Simulation summary

## FeRh5 [Cmmm]
DFT-r2SCAN results
Fermi-level DOS projected onto Fe 3d orbitals (per eV per Fe atom): 0.52
Fermi-level DOS projected onto Rh 4d orbitals (per eV per Rh atom): 1.04